Calculated properties

At the LAK level, K4ZnP2 [R-3m, No. 166] shows a calculated difference between the direct and fundamental band gaps (LAK) of 0.07 eV.